{"compound": "indium gallium oxide (amorphous, 1 In per 2 Ga)", "system": "O atom (bonded to 2 In and 1 Ga at 1.86 to 2.19 Å), quenched structure 1, no defects", "method": "r2SCAN with semicore states", "remark": "such values missed their lab check; a learned potential made the glass", "¹⁷O quadrupolar coupling constant C_Q [MHz]": 4.17}
{"compound": "zinc-blende SiGe", "system": "Sb–vacancy complex (Sb_Si–V_Ge), alloy with ordered site occupancy, spin-only moment 1 μ_B at charge state 0, 0 μ_B at charge state -1", "method": "r2SCAN meta-GGA", "remark": "the same atoms are lower as another defect; may be a broken-symmetry spin state; it has rearranged away from the named sites", "mass-weighted displacement ΔQ between charge states 0 and -1 [amu^½ Å]": 8.82, "maximum atomic displacement between charge states 0 and -1 [Å]": 0.63}
{"compound": "gas-phase dissociative ionization e⁻ + BMe2(NH3) → BMe2⁺ + NH3 + 2 e⁻", "method": "PBE0-D3(BJ)//ωB97X-D3(BJ)", "remark": "not checked against measurements", "E_th (thermochemical, 0 K) [eV]": 6.97}
{"compound": "the gas-phase dissociative electron attachment e⁻ + Al(MeCp)Me → AlMe + MeCp⁻", "method": "ωB97M-V//ωB97X-D3(BJ)", "remark": "not checked against measurements", "E_th (thermochemical, 0 K) [eV]": 0.24}
{"compound": "an extra Au atom in amorphous Ti37Al27C36", "system": "relaxed from the largest voids, mean over sites", "method": "r2SCAN meta-GGA", "remark": "not checked against measurements; a learned potential made the glass", "solution energy referenced to bulk Au [eV]": -0.42}
{"compound": "Σ51(551)[1-10] symmetric tilt GB in fcc Ag", "method": "r2SCAN meta-GGA", "radius of the largest sphere that contains no nucleus [Å]": 2.28}
{"compound": "Cd + Te system (two neutral atoms in free space)", "system": "lowest-energy electronic solution found, head-on encounter, energy as E_CM", "method": "scalar-relativistic r2SCAN", "remark": "not checked against measurements", "distance of closest approach at 1000 eV [Å]": 0.727, "distance of closest approach at 3000 eV [Å]": 0.526}
{"compound": "*CH2COH → *CH2CO + *H over Ir(111)", "method": "rev-vdW-DF2", "O-H bond length in the transition state (breaking bond) [Å]": 1.37, "ν_imag of the transition state (magnitude, slab frozen) [1/cm]": 1231, "net QTAIM charge on the adsorbate in the transition state [e]": -0.08, "zero-point energy correction to the forward activation energy [eV]": -0.19}
{"compound": "In in place of one Si atom in the top plane of the Co/Si-terminated CoSi(100) surface", "method": "r2SCAN+rVV10 on rescaled rev-vdW-DF2 geometries", "remark": "the same calculation in rev-vdW-DF2 missed its lab check on pure metals; the slab may have a lower magnetic state; the clean slab may be magnetic", "In-on-Si defect formation energy E_f (chemical potentials: gas-phase InH3 − 3/2 H2 for In, elemental solid for Si) [eV]": -1.26}
{"compound": "the reactant complex of the gas-phase ligand exchange Si(OCH3)4 + BH3 → SiH(OCH3)3 + BH2OCH3", "system": "singlet", "method": "ωB97X-D3(BJ)", "S − ΣS(free reactants) at 298 K, 1 bar [J/(mol K)]": -149.4, "overall charge on the first reactant's atoms by Hirshfeld (stockholder) partitioning [e]": 0.33}
{"compound": "thermal ALD of Ru on Ru(0001) from Ru(C6H6)(tmm), then O2, then CH3OH", "system": "doses: 10 Pa for 2 s then 100 Pa for 10 s then 100 Pa for 10 s, with 5 s purges, tmm: trimethylenemethane", "method": "a mean-field microkinetic model on optB88-vdW//rev-vdW-DF2 (worse than guessing on published processes)", "remark": "this model missed its lab check; the model has no sink for the precursor's carbon, so any that stays limits growth; self-limited growth", "net growth per cycle of ruthenium at a deposition temperature of 200 °C [atoms/nm²]": 3.3, "net growth per cycle of ruthenium at a deposition temperature of 300 °C [atoms/nm²]": 3.4, "net growth per cycle of ruthenium at a deposition temperature of 400 °C [atoms/nm²]": 2.1}
{"compound": "otherwise H-covered Ge(110)", "system": "band of the rock of SiH3 bonded to Ge (2 modes per cell) at the reacting site after the step SiH4(g) → SiH3* + H* (at two bonded surface atoms (bare Ge and bare Ge)), 1.4 nm² cell", "method": "r2SCAN+rVV10", "remark": "not checked against measurements; this method's intensities are noisy on Si and Ge, and weak ones by twofold or more; the product may have lower forms", "absolute IR intensity A per cell (E-field perpendicular to the surface) [km/mol]": 1.3}